First-principles data

According to rev-vdW-DF2, the elementary step OH* + * → H* + O* on Rh(111) with 7.9 O/nm² pre-adsorbed (surface cell area 1.01 nm²) (remark: the layer rearranges into a higher form than its reference, and a lower one may exist; the search may have missed a lower arrangement of the layer) has a O-H distance in the transition state (breaking bond) of 1.40 Å, a magnitude of the transition state's imaginary frequency (rigid slab) of 1289 cm-1, a net Bader charge on the adsorbate in the transition state of -0.51 e and a zero-point correction to the forward barrier of -0.20 eV. At the rev-vdW-DF2 level, the elementary step CH2OH* → HCHO* + H* at the Hf/N-terminated (100) surface of HfN (remark: the program warned about an electronic state) shows a O-H distance in the transition state (breaking bond) of 1.28 Å, a magnitude of the transition state's imaginary frequency (rigid slab) of 1013 cm-1, a net Bader charge on the adsorbate in the transition state of -0.72 e and a zero-point correction to the forward barrier of -0.11 eV.